Calculated properties

DFT (r2SCAN) run on amorphous In-Zn oxide (In:Zn = 1:1), In atom (bonded to 5 O at 2.08 to 2.26 Å), defect-free, quenched sample 6 (remark: such values missed their lab check, which had only other elements; a learned potential made the glass; the sign means little, as η is near 1) finished: ¹¹⁵In quadrupolar coupling constant C_Q = -140 MHz, quadrupolar asymmetry = 0.95
DFT (r2SCAN) run on amorphous In-Ga-Zn oxide (In:Ga:Zn = 1:4:1), In atom (bonded to 6 O; 3.01 Å from the defect) at interstitial H (charge -1; as a hydroxyl; nearest metals Ga at 2.5 Å, Zn at 2.7 Å, In at 2.7 Å, Ga at 3.0 Å and In at 3.0 Å) (remark: such values missed their lab check, which had only other elements; a learned potential made the glass; it may ionize in a larger cell; metals trap two of the electrons, and in HSE06 such forms are almost never as stable as charge +1; includes a lasting rearrangement of the glass) finished: ¹¹⁵In quadrupolar coupling constant C_Q = 243 MHz, quadrupolar asymmetry = 0.32
HSE06 on r2SCAN geometries run on amorphous In-Ga-Zn-O (In:Ga:Zn = 3:1:1), In atom (bonded to 6 O; 3.89 Å from the defect) at interstitial H (charge +1; as a hydroxyl; nearest metals In at 2.3 Å, In at 2.6 Å, In at 2.7 Å, In at 2.9 Å and In at 3.3 Å) (remark: such values missed their lab check, which had only other elements; a learned potential made the glass; includes a lasting rearrangement of the glass) finished: ¹¹⁵In quadrupolar coupling constant C_Q = -234 MHz
DFT (r2SCAN) run on a-InGaO (In:Ga = 2:1), In atom (bonded to 5 O at 2.08 to 2.26 Å), pristine, quenched model 6 (remark: such values missed their lab check, which had only other elements; a learned potential made the glass; the sign means little, as η is near 1) finished: ¹¹⁵In quadrupolar coupling constant C_Q = -177 MHz, quadrupolar asymmetry = 0.99
HSE06 on r2SCAN geometries run on amorphous In-Ga-Zn-O (In:Ga:Zn = 5:1:6), In atom (bonded to 5 O; 3.96 Å from the defect) at interstitial H (charge +1; as a hydroxyl; nearest metals Zn at 2.5 Å, Zn at 2.5 Å, Zn at 2.5 Å, Zn at 2.6 Å and Zn at 2.8 Å) (remark: such values missed their lab check, which had only other elements; a learned potential made the glass; includes a lasting rearrangement of the glass; the sign means little, as η is near 1) finished: ¹¹⁵In quadrupolar coupling constant C_Q = -177 MHz
DFT (r2SCAN) run on a-InGaO (In:Ga = 1:2), In atom (bonded to 5 O; to 6 O without the defect; 2.40 Å from the defect) at an O vacancy (charge +2; the missing O was bonded to 2 In and 1 Ga; nearest metals Ga at 2.1 Å, In at 2.2 Å, In at 2.4 Å, Ga at 2.9 Å and Ga at 3.4 Å) (remark: such values missed their lab check, which had only other elements; a learned potential made the glass) finished: ¹¹⁵In quadrupolar coupling constant C_Q = 217 MHz, quadrupolar asymmetry = 0.73
LAK on r2SCAN geometries run on a-InZnO (In:Zn = 2:1), In atom (bonded to 6 O; 3.37 Å from the defect) at an O vacancy with one H 3.3 Å away (charge -1; as H on metal; the missing O was bonded to 3 In and 1 Zn; the metals nearest to the vacant site are In at 1.8 Å, In at 1.9 Å, In at 2.0 Å, In at 3.4 Å and In at 3.5 Å) (remark: such values missed their lab check, which had only other elements; a learned potential made the glass; metals trap two of the electrons, and in HSE06 such forms are almost never as stable as charge +1) finished: ¹¹⁵In quadrupolar coupling constant C_Q = -190 MHz
HSE06 on r2SCAN geometries run on amorphous In-Ga-Zn oxide (In:Ga:Zn = 2:1:2), In atom (bonded to 5 O at 2.07 to 2.24 Å), defect-free, quenched sample 6 (remark: such values missed their lab check, which had only other elements; a learned potential made the glass) finished: ¹¹⁵In quadrupolar coupling constant C_Q = 268 MHz
LAK on r2SCAN geometries run on amorphous In-Ga-Zn-O (In:Ga:Zn = 2:3:1), In atom (bonded to 6 O; 3.89 Å from the defect) at interstitial H (charge -1; as H on metal; nearest metals Zn at 1.6 Å, Zn at 1.8 Å, In at 2.6 Å, Ga at 3.1 Å and Ga at 3.4 Å) (remark: such values missed their lab check, which had only other elements; a learned potential made the glass; usually not the lowest form at this charge; includes a lasting rearrangement of the glass) finished: ¹¹⁵In quadrupolar coupling constant C_Q = -90 MHz
LAK on r2SCAN geometries run on amorphous In-Ga-Zn-O (In:Ga:Zn = 5:1:3), In atom (bonded to 5 O; 3.52 Å from the defect) at interstitial H (charge -1; as a hydroxyl; nearest metals Zn at 2.4 Å, Zn at 2.5 Å, In at 2.7 Å, In at 3.0 Å and Zn at 3.1 Å) (remark: such values missed their lab check, which had only other elements; a learned potential made the glass; it may ionize in a larger cell; metals trap two of the electrons, and in HSE06 such forms are almost never as stable as charge +1; the sign means little, as η is near 1) finished: ¹¹⁵In quadrupolar coupling constant C_Q = 138 MHz
HSE06 on r2SCAN geometries run on a-InGaO (In:Ga = 3:1), In atom (bonded to 5 O; to 6 O without the defect; 2.50 Å from the defect) at an O vacancy (charge 0; the missing O was bonded to 2 In and 2 Ga; nearest metals Ga at 1.7 Å, In at 2.3 Å, Ga at 2.4 Å, In at 2.5 Å and Ga at 3.5 Å) (remark: such values missed their lab check, which had only other elements; a learned potential made the glass; the structure isn't a minimum in HSE06; it may ionize in a larger cell) finished: ¹¹⁵In quadrupolar coupling constant C_Q = -263 MHz
LAK on r2SCAN geometries run on amorphous In-Ga-Zn-O (In:Ga:Zn = 10:1:1), In atom (neighbours O at 2.08, 2.10, 2.16 and 2.17 Å; H at 1.89 Å; nearest metal Ga at 3.22 Å; 1.89 Å from the defect) at two interstitial H from a split H2 (charge 0; as one H on metal and a hydroxyl; the metals nearest to either H are In at 1.9 Å, In at 2.0 Å, In at 2.5 Å, In at 2.6 Å and In at 2.7 Å) (remark: such values missed their lab check, which had only other elements; a learned potential made the glass; the sign means little, as η is near 1) finished: ¹¹⁵In quadrupolar coupling constant C_Q = 204 MHz, quadrupolar asymmetry = 0.92
HSE06 on r2SCAN geometries run on amorphous In-Ga-Zn oxide (In:Ga:Zn = 4:1:1), In atom (bonded to 5 O; 2.87 Å from the defect) at interstitial H (charge +1; as a hydroxyl; nearest metals Zn at 2.4 Å, Ga at 2.5 Å, In at 2.6 Å, In at 2.8 Å and In at 2.9 Å) (remark: such values missed their lab check, which had only other elements; a learned potential made the glass) finished: ¹¹⁵In quadrupolar coupling constant C_Q = 112 MHz
LAK on r2SCAN geometries run on amorphous In-Ga-Zn-O (In:Ga:Zn = 1:1:2), In atom (bonded to 5 O; to 6 O without the defect; 3.17 Å from the defect) at interstitial H (charge -1; as H on metal; nearest metals Ga at 1.7 Å, Zn at 2.2 Å, In at 2.2 Å, Zn at 2.8 Å and In at 3.1 Å) (remark: such values missed their lab check, which had only other elements; a learned potential made the glass; usually not the lowest form at this charge) finished: ¹¹⁵In quadrupolar coupling constant C_Q = -309 MHz
DFT (r2SCAN) run on a-InZnO (In:Zn = 1:3), In atom (bonded to 4 O at 2.04 to 2.08 Å), pristine, quenched model 7 (remark: such values missed their lab check, which had only other elements; a learned potential made the glass) finished: ¹¹⁵In quadrupolar coupling constant C_Q = -182 MHz, quadrupolar asymmetry = 0.73
DFT (r2SCAN) run on amorphous In-Ga oxide (In:Ga = 1:5), In atom (bonded to 6 O; 2.93 Å from the defect) at interstitial H (charge +1; as a hydroxyl; nearest metals Ga at 2.3 Å, In at 2.6 Å, Ga at 2.7 Å, In at 2.9 Å and In at 2.9 Å) (remark: such values missed their lab check, which had only other elements; a learned potential made the glass) finished: ¹¹⁵In quadrupolar coupling constant C_Q = 104 MHz, quadrupolar asymmetry = 0.52
HSE06 on r2SCAN geometries run on amorphous In-Ga-Zn-O (In:Ga:Zn = 1:1:4), In atom (bonded to 5 O; 3.99 Å from the defect) at an O vacancy holding two H (charge 0; as two H on metals; the missing O was bonded to 1 In, 1 Ga and 2 Zn; nearest metals Ga at 1.8 Å, Zn at 2.1 Å, In at 2.4 Å, Zn at 2.6 Å and Ga at 3.3 Å) (remark: such values missed their lab check, which had only other elements; a learned potential made the glass) finished: ¹¹⁵In quadrupolar coupling constant C_Q = 82 MHz
HSE06 on r2SCAN geometries run on glassy In2O3, In atom (bonded to 6 O at 2.09 to 2.34 Å), pristine, quenched model 7 (remark: such values missed their lab check, which had only other elements; a learned potential made the glass) finished: ¹¹⁵In quadrupolar coupling constant C_Q = -297 MHz
HSE06 on r2SCAN geometries run on amorphous In-Zn oxide (In:Zn = 1:2), In atom (bonded to 5 O; 3.72 Å from the defect) at an O vacancy holding one H (charge -1; as H on metal; the missing O was bonded to 3 In and 1 Zn; nearest metals In at 2.2 Å, In at 2.2 Å, Zn at 2.3 Å, In at 2.3 Å and In at 3.1 Å) (remark: such values missed their lab check, which had only other elements; a learned potential made the glass; it may ionize in a larger cell; metals trap two of the electrons, and in HSE06 such forms are almost never as stable as charge +1) finished: ¹¹⁵In quadrupolar coupling constant C_Q = 198 MHz
LAK on r2SCAN geometries run on amorphous In-Ga-Zn-O (In:Ga:Zn = 3:2:1), In atom (bonded to 6 O; 3.82 Å from the defect) at an O vacancy holding two H (charge 0; as two H on metals; the missing O was bonded to 1 In and 2 Ga; nearest metals Ga at 2.1 Å, In at 2.1 Å, Ga at 2.4 Å, Ga at 3.2 Å and In at 3.7 Å) (remark: such values missed their lab check, which had only other elements; a learned potential made the glass) finished: ¹¹⁵In quadrupolar coupling constant C_Q = -180 MHz
LAK on r2SCAN geometries run on a-InZnO (In:Zn = 5:1), In atom (bonded to 6 O; 3.12 Å from the defect) at an O vacancy (charge 0; the missing O was bonded to 1 In and 2 Zn; nearest metals Zn at 1.6 Å, Zn at 1.6 Å, In at 1.8 Å, In at 3.1 Å and In at 3.6 Å) (remark: such values missed their lab check, which had only other elements; a learned potential made the glass) finished: ¹¹⁵In quadrupolar coupling constant C_Q = -260 MHz
DFT (r2SCAN) run on amorphous In-Zn oxide (In:Zn = 1:5), In atom (bonded to 6 O at 2.11 to 2.44 Å), defect-free, quenched sample 5 (remark: such values missed their lab check, which had only other elements; a learned potential made the glass) finished: ¹¹⁵In quadrupolar coupling constant C_Q = 117 MHz, quadrupolar asymmetry = 0.20